breakdown of Ni(CH3)Cl already adsorbed on Al/Ni-terminated NiAl(110) into NiCl* and CH3* by rev-vdW-DF2 (remark: this method missed its lab check) => transition-state energy relative to the adsorbed reactant 0.59 eV
amorphous Si42C10O64 cell representing H-free SiOC with 9 at.% C, one H2 molecule, at one supercell's bottleneck, ringed by 9 Si and 9 O atoms and centred 2.41 Å from the nearest atom of the empty host, with a closest H–O contact of 2.11 Å by transition-state theory on r²SCAN+rVV10 (remark: not checked against measurements; the glass is a bond-switching model; uncertain by an order of magnitude or more; a real film may be far more permeable) => base-10 logarithm of the gas permeability of that cell in mol/(m·s·Pa) at 25 °C in the dilute limit -15.5, base-10 logarithm of the gas permeability of that cell in mol/(m·s·Pa) at 200 °C in the dilute limit -14.4, base-10 logarithm of the gas permeability of that cell in mol/(m·s·Pa) at 400 °C in the dilute limit -13.8, base-10 logarithm of the gas permeability of that cell in mol/(m·s·Pa) at 900 °C in the dilute limit -13.0
polar Pca2₁ HfO2 containing Mn on 6.25% of cation sites together with compensating O-site vacancies on 3.12% of O sites, relaxed lattice parameters and positions (zero stress), one Hf30Mn2O62 SQS, no configurational averaging by PBEsol => mean static dielectric constant at fixed strain 22.1, static relative permittivity ε_r along the long axis a at constant strain 19.7, κ along b (static, fixed strain) 23.3, static dielectric constant along the polar c axis at fixed strain 23.3
a-Si4O5N2, one Ar atom, lowest-energy interstitial site of one cell, centre 3.15 Å from the nearest pristine host atom, shortest contact with the host Ar···O 3.17 Å by PBE0-D3(BJ) on r²SCAN+rVV10 geometries (remark: not checked against measurements; a learned potential made the glass) => ΔE_sol (free gas → dissolved state, negative if exothermic) -0.23 eV
gas-phase reaction SiH3(NC4H8) → SiH2 + pyrrolidine, NC4H8: pyrrolidino by CCSD(T)//PBE0-D3(BJ) (remark: not checked against measurements) => ΔrH(298 K) 276.3 kJ/mol
PbS in No. 225, decohesion between adjacent (100) planes, both surfaces Pb–S terminated, initial interplanar distance 2.99 Å at the cleavage plane by PBEsol on rescaled r²SCAN geometries (remark: not checked against measurements; may depend on the slab's thickness) => Griffith work of fracture after relaxation in a 1×1 in-plane cell (both fracture surfaces together) 0.532 J m-2
amorphous In-Ga-Zn oxide (In:Ga:Zn = 1:3:6), O atom (bonded to 1 In, 1 Ga and 1 Zn; 3.63 Å from the defect) at an O vacancy (charge +2; the missing O was bonded to 1 In and 2 Zn; nearest metals In at 2.1 Å, Zn at 2.3 Å, Zn at 3.0 Å, Ga at 3.3 Å and Zn at 3.4 Å) by LAK on r²SCAN geometries (remark: such values missed their lab check; a learned potential made the glass; the sign means little, as η is near 1) => C_Q (e²qQ/h) of ¹⁷O -4.28 MHz
an isolated pair of neutral Te and Lu atoms, lowest electronic state found, classical scattering by the repulsive part of the potential, Te striking Lu at rest, by laboratory energy by scalar-relativistic r²SCAN (remark: not checked against measurements) => nuclear stopping cross-section S_n(E) at E = 173 eV 478 eV Å², nuclear stopping cross-section S_n(E) at E = 519 eV 915 eV Å², nuclear stopping cross-section S_n(E) at E = 1729 eV 1730 eV Å², nuclear stopping cross-section S_n(E) at E = 5188 eV 2920 eV Å²
α-cristobalite SiO2(101) with 4.9 single silanols per nm², etch step (*O)3Hf(OH) + HF(g) → (*O)3HfF + H2O(g) (HF replacing OH; Hf in place of the reacting Si atom), 1.63 nm² cell by r²SCAN+rVV10 => dipole moment change Δμ_z per cell (z pointing out of the surface, after minus before the step, any volatile product removed) -0.03 e Å
CrB-type ScSi in Cmcm by r2SCAN (remark: not checked against measurements) => electron-phonon mass enhancement parameter λ 0.240, electron–phonon transport coupling parameter λ_tr for current along a 0.258, λ_tr along the b axis 0.245, transport EPC constant λ_tr (c axis) 0.287, logarithmically averaged phonon energy ħω_log 28.2 meV
reaction YH2(NH2)(g) + e⁻ → YH2(g) + NH2⁺(g) + 2e⁻ by ωB97M-V//ωB97X-D3(BJ) (remark: not checked against measurements) => 0 K thermochemical threshold energy 15.52 eV
low-density a-InGaZnO4 model with ρ = 4.75 g·cm⁻³, In atom (bonded to 5 O at 2.05 to 2.27 Å), quenched structure 1, no defects by HSE06 on r²SCAN geometries (remark: such values missed their lab check, which had only other elements; a learned potential made the glass) => ¹¹⁵In quadrupolar coupling constant C_Q 219 MHz
the gas-phase ligand exchange HfCl4 + Zn(C2H5)2 → Hf(C2H5)Cl3 + Zn(C2H5)Cl by PBE0-D3(BJ)//ωB97X-D3(BJ) (remark: not checked against measurements; the saddle lies below the separated products; part of the path wasn't followed, so the barrier may be higher) => Δ‡H at 298 K referenced to the separated reactants (singlet reaction path) -24.1 kJ/mol
the gas-phase reaction WCl5 + cyclo[CH2SiH2CH2SiH2] → W(CH2SiH2CH2SiH2Cl)Cl4, second reactant: a molecular model of a carbosilane ring of two Si; surface modeled: a low-k organosilicate by PW6B95-D3(BJ)//ωB97X-D3(BJ) (remark: not checked against measurements; strong spin-orbit coupling is left out) => reaction enthalpy ΔH_r (298 K) -110.3 kJ/mol
bare Si(100) in the p(2×2) buckled-dimer reconstruction, C atom (bonded to 2 H and 2 C; 3.0 Å above the adsorbate-free surface's top heavy atom) of intact adsorbed BuSH, coverage 0.85 × 10¹⁴ cm⁻² by PBEsol ΔSCF on r²SCAN+rVV10 geometries (remark: its lab check passed, but had no case like this) => C 1s binding energy (referenced to the vacuum level of the adsorbate-free surface, calibrated to one measured line) 290.42 eV
gaseous InCl3(NH3)⁺, doublet, cation of: amminetrichloroindium by ωB97X-D3(BJ) => widest angle at indium between In–Cl and In–N bonds 110 deg
polar Pca2₁ Hf0.5Zr0.5O2 containing Al on 6.25% of cation sites together with compensating O-site vacancies on 1.56% of O sites, (001) epitaxial film, biaxial strain of -3%, alloy modelled by one Hf15Zr15Al2O63 SQS, spatially uniform switching where the spacer layers turn polar and the polar layers turn into spacers by HSE06 on r²SCAN+rVV10 geometries => computed bandgap energy (at the transition state) 5.13 eV
gaseous Pd(hfac)2, name: bis(hexafluoroacetylacetonato)palladium by PBE0-D3(BJ)//ωB97X-D3(BJ) (remark: not checked against measurements) => first vertical ionization energy 9.34 eV, first adiabatic ionization energy 9.28 eV, adiabatic EA 2.66 eV, E(neutral) − E(anion) at the anion's equilibrium geometry 3.85 eV
isolated slab with 6 metal-atom layers built from bulk ferroelectric Pca21 HfO2 in the (001) orientation, polar axis ∥ c, biaxial strain ε = -1.5%, 1 × (OH⁻ on the +P face, H⁺ on the −P face) added per 25 Å² surface cell by HSE06 on r²SCAN+rVV10 geometries (remark: not checked against measurements; rough, as the bare film leaves this phase) => H2O uptake energy of the bare film, normalised to the number of charge pairs placed on its faces (negative if favourable) -0.162 eV
gas-phase dissociative ionization e⁻ + Ir(acac)(CO) → Ir(acac) + CO⁺ + 2 e⁻, acac: acetylacetonato by B2GP-PLYP-D3(BJ)//ωB97X-D3(BJ) (remark: not checked against measurements) => 0 K thermochemical threshold energy 17.28 eV
a-Si3N4 with an areal density of 4.3 per nm² for NH2 and 4.3 per nm² for NH, reaction N-H* + Ru(cymene)(chd) → N-Ru(cymene)(chd·H)* (Ru(cymene)(chd) = (1,3-cyclohexadiene)(p-cymene)ruthenium), supercell area 1.16 nm², p_gas = 10 Pa by transition-state theory on ωB97M-V//r²SCAN+rVV10 (remark: r2SCAN+rVV10 missed its lab check on sticking probabilities; a lower path may exist; crowded by its periodic images; its edge-sharing tetrahedra may be unusually reactive; one patch of a glass that a learned potential made; the product can fall back, so it assumes a further step that takes 1 s; the slab has a lower form) => log10 of the net rate per site in s⁻¹ at 150 °C, for this reaction in the absence of competing ones -15.2, log10 of the net rate per site in s⁻¹ at 250 °C, for this reaction in the absence of competing ones -15.2, log10 of the net rate per site in s⁻¹ at 350 °C, for this reaction in the absence of competing ones -15.1, log10 of the net rate per site in s⁻¹ at 450 °C, for this reaction in the absence of competing ones -15.1
neutral Fe atom interacting with a neutral Kr atom in vacuum, lowest state found, impact parameter b = 0, vs. E_cm by scalar-relativistic r²SCAN (remark: not checked against measurements) => distance of closest approach at 1000 eV 0.573 Å, distance of closest approach at 3000 eV 0.3964 Å
surface-hydroxylated m-ZrO2(-111) (4.5 OH_br/nm²), surface O atom (bonded to Zr, and to Hf of the adsorbate; accepting an H bond from O; 0.3 Å above the adsorbate-free surface's top heavy atom) beside the adsorbed product of the step O-Hf(C5H5)(NMe2)2* + H2O → O-Hf(C5H5)(NMe2)(OH)* + HNMe2 (earlier: HfCp(NMe2)3 binds at O-H and loses NMe2 as HNMe2), coverage 0.75 × 10¹⁴ cm⁻² by PBEsol ΔSCF on r²SCAN+rVV10 geometries (remark: its lab check passed, but had no case like this; the product may have lower forms) => O 1s binding energy (referenced to the vacuum level of the adsorbate-free surface, calibrated to one measured line) 534.40 eV, O 1s core-level shift with respect to the substrate line -0.43 eV
gaseous SnCl2(PMe3), name: dichloro(trimethylphosphine)tin by ωB97M-V//ωB97X-D3(BJ) => Sn 5s character of the vertically ionized orbital 26 %, Sn 5p character of the vertically ionized orbital 26 %, Cl 3p character of the vertically ionized orbital 26 %, P 3p character of the vertically ionized orbital 12 %, root-mean-square orbital radius r_rms of the electron removed by vertical ionization 2.2 Å